Calculated properties

- TiN(100) (clean surface), Mo(CO)6 adsorbed on a full inhibitor layer of benzenethiol (bound by PhSH → C6H5S* + ½ H2; 2.8 per nm²), 1.78 nm² cell: transition-state theory on optB88-vdW//r2SCAN+rVV10 (remark: not checked against measurements; its electronic state is in doubt; with estimated vibrations) molecular desorption activation energy from the local Arrhenius slope at 250 °C 0.53 eV, log10 of the rate coefficient for molecular desorption in s⁻¹ at 150 °C 10.1, log10 of the rate coefficient for molecular desorption in s⁻¹ at 250 °C 11.3, log10 of the rate coefficient for molecular desorption in s⁻¹ at 350 °C 12.1
- methylated a-SiO₂ slab modeling SiOCH, bearing 2.8 Si-CH₃ groups and 1.4 OH groups per nm², bis(hexafluoroacetylacetonato)copper adsorbed, 2.90 nm² cell: transition-state theory on HSE06-D3(BJ)//r2SCAN+rVV10 (remark: not checked against measurements; one patch of a glass that a learned potential made; the slab may have a lower form) molecular desorption activation energy from the local Arrhenius slope at 250 °C 1.05 eV, log10 of the rate coefficient for molecular desorption in s⁻¹ at 150 °C 6.3, log10 of the rate coefficient for molecular desorption in s⁻¹ at 250 °C 8.7, log10 of the rate coefficient for molecular desorption in s⁻¹ at 350 °C 10.3, log10 of the rate coefficient for molecular desorption in s⁻¹ at 450 °C 11.5
- bare W(110), SiH2I2 adsorbed on a full inhibitor layer of aniline (bound by aniline → C6H6N* + ½ H2; 2.7 per nm²), less one molecule per cell,, 1.48 nm² cell: transition-state theory on rev-vdW-DF2//r2SCAN+rVV10 (remark: not checked against measurements; with estimated vibrations) molecular desorption activation energy from the local Arrhenius slope at 400 °C 3.42 eV, log10 of the rate coefficient for molecular desorption in s⁻¹ at 250 °C -15.8, log10 of the rate coefficient for molecular desorption in s⁻¹ at 400 °C -8.4, log10 of the rate coefficient for molecular desorption in s⁻¹ at 550 °C -3.7
- clean (111) facet of Cu, RuO4 adsorbed on a full inhibitor layer of isopropanol (bound by iPrOH → C3H7O* + ½ H2; 3.4 per nm²), less one molecule per cell,, 1.48 nm² cell: transition-state theory on r2SCAN+rVV10 (remark: not checked against measurements; the inhibitors move aside, over an unknown barrier; with estimated vibrations) molecular desorption activation energy from the local Arrhenius slope at 250 °C 3.73 eV, log10(ν_des / s⁻¹) for desorption of the intact molecule at 250 °C 17.0, log10 of the rate coefficient for molecular desorption in s⁻¹ at 150 °C -27.5, log10 of the rate coefficient for molecular desorption in s⁻¹ at 250 °C -19.0, log10 of the rate coefficient for molecular desorption in s⁻¹ at 350 °C -13.2
- (0001) face of ruthenium with atomic oxygen adsorbed in one of every four hcp hollows (2×2 periodicity), MoO2Cl2 adsorbed on a full inhibitor layer of (dimethylamino)trimethylsilane (bound by SiMe3(NMe2) → SiC3H9* + C2H6N*; 1.1 per nm²), less one molecule per cell,, 1.76 nm² cell: transition-state theory on optB88-vdW//r2SCAN+rVV10 (remark: not checked against measurements; with estimated vibrations) molecular desorption activation energy from the local Arrhenius slope at 400 °C 1.96 eV, log10 of the rate coefficient for molecular desorption in s⁻¹ at 250 °C -1.8, log10 of the rate coefficient for molecular desorption in s⁻¹ at 400 °C 2.5, log10 of the rate coefficient for molecular desorption in s⁻¹ at 550 °C 5.1
- amorphous HfO₂ with 6.7×10¹⁴ OH/cm², (cyclopentadienyl)tris(dimethylamido)hafnium adsorbed on a full inhibitor layer of octylphosphonic acid (bound by OctPO3H2 + OH* → PC8H17O3* + H* + H2O; 5.0 per nm²), less one molecule per cell,, 1.19 nm² cell: transition-state theory on r2SCAN+rVV10 (remark: not checked against measurements; one patch of a glass that a learned potential made; the reference layer relaxed to a lower form; with estimated vibrations) molecular desorption activation energy from the local Arrhenius slope at 250 °C 0.66 eV, log10(ν_des / s⁻¹) for desorption of the intact molecule at 250 °C 19.1, log10 of the rate coefficient for molecular desorption in s⁻¹ at 150 °C 11.2, log10 of the rate coefficient for molecular desorption in s⁻¹ at 250 °C 12.8
- β-Si₃N₄(0001) with a mixed termination of Si-H at 6.0 nm⁻² and NH at 6.0 nm⁻², tricarbonyl(trimethylenemethane)ruthenium adsorbed, 1.50 nm² cell: transition-state theory on ωB97M-V//r2SCAN+rVV10 (remark: not checked against measurements) molecular desorption activation energy from the local Arrhenius slope at 250 °C 0.48 eV, log10 of the rate coefficient for molecular desorption in s⁻¹ at 150 °C 11.2, log10 of the rate coefficient for molecular desorption in s⁻¹ at 250 °C 12.3, log10 of the rate coefficient for molecular desorption in s⁻¹ at 350 °C 13.1
- amorphous MoO₃ slab with a surface OH density of 4.1 per nm², modeling the native oxide on molybdenum, MoCl5 adsorbed on a full inhibitor layer of acetic acid (bound by AcOH + OH* → C2H3O2* + H2O; 4.1 per nm²), 1.46 nm² cell: transition-state theory on HSE06-D3(BJ)//r2SCAN+rVV10 (remark: not checked against measurements; a structure isn't fully relaxed; one patch of a glass that a learned potential made; the reference layer relaxed to a lower form; with estimated vibrations) molecular desorption activation energy from the local Arrhenius slope at 400 °C 0.79 eV, log10 of the rate coefficient for molecular desorption in s⁻¹ at 250 °C 9.7, log10 of the rate coefficient for molecular desorption in s⁻¹ at 400 °C 11.4, log10 of the rate coefficient for molecular desorption in s⁻¹ at 550 °C 12.5